First-principles data

A neutral P vacancy defect (VP) in InAl2N2P [P3m1, trigonal] (24-atom supercell, referenced to the pure elements) was studied in LDA (remark: doubtful: it includes the strain energy of another functional's geometry), where its E_f equals 2.39 eV.

A neutral Se vacancy defect (VSe) in a sheet of PtSe2 (supercell size: 36 atoms, chemical potential limit: Pt-rich) was studied in GGA-PBE, where its E_f equals 1.30 eV.

Within GGA-PBEsol, a (100) slab of Ru2CuAl [Pmn2_1, orthorhombic] (4.3 Å slab) (remark: doubtful) is found to have a density of states within about 0.2 eV of the Fermi energy of 0.499 states/eV per atom.

A Sb atom occupying a Sn lattice site (SbSn) in MoSn3S8 [R-3m, rhombohedral] (1 out of 6) was studied in LDA, where its density of states within about 0.4 eV of the Fermi energy equals 0.399 states/eV per atom.

Measurements on ZnAl2O4 (Fd-3m) find a formation enthalpy of -2071.1 kJ/mol (cubic, 298 K). gahnite (ZnAl2O4) was studied in r²SCAN (remark: doubtful: it includes the strain energy of another functional's geometry), where its formation energy per atom equals -2.94 eV per atom.

Within SevenNet-0 (machine-learned potential), Si substituting for Al (site 4 of 5) in WMoAl10 [P312] (1 in 40) is found to have a ΔE_sub of 0.02 eV.

Within PBE+D3, a neutral Ga vacancy defect (VGa) in ordered In0.75Ga0.25Se [P3m1, trigonal] (periodic cell with 32 atoms) (remark: doubtful: the moment doesn't fit the electron count, so bands are partly filled on this k-mesh) is found to have a calculated energy of the lowest unoccupied state relative to the highest occupied state of 0.000 eV.

GeCSi6 [R3] was studied in r²SCAN, where its mean atomic volume equals 16.1 Å³/atom.

A neutral Ga vacancy (site 1 of 2) in Ga2AlAs3 [P21] (24-atom cell, from the pure elements) was studied in GGA-PBEsol (remark: doubtful), where its E_f equals 3.24 eV.

Within r²SCAN, Mg2CdZnSO3 [Pm, monoclinic] is found to have a reciprocal of the direction-averaged inverse hole effective mass of 0.603 m_e.

ZrSc3B2C4 [Amm2] was studied in r²SCAN, where its mean atomic volume equals 11.9 Å³/atom.

Experimentally, VB2 (P6/mmm) has a formation enthalpy of -203.67 kJ/mol (298 K). Within GGA-PBEsol, AlB2-type VB2 [P6/mmm] (remark: doubtful: it includes the strain energy of another functional's geometry) is found to have a formation energy per atom of -0.78 eV per atom.

A Ge atom occupying an Al lattice site (GeAl) (site 6 of 6) in TaNb2MoAl12 [Pmmm, orthorhombic] (x_Ge = 4.17%) was studied in r²SCAN, where its density of states within about 0.4 eV of the Fermi energy equals 0.299 states/eV per atom.

Within SevenNet-0 (machine-learned potential), the (100) surface of TiSiO4 [Cmmm] (15.6 Å film) is found to have a surface formation energy of 0.65 J m⁻².

Within GGA-PBE, the (11-20) surface of KO3Br [R3m] (12.1 Å film) is found to have a conduction band minimum below the vacuum level of 2.24 eV.

Within PET-MAD-S 1.6 (machine-learned potential), Hf2Te2H3F [Fmmm, orthorhombic] is found to have a θD from the mean sound velocity of 251.4 K.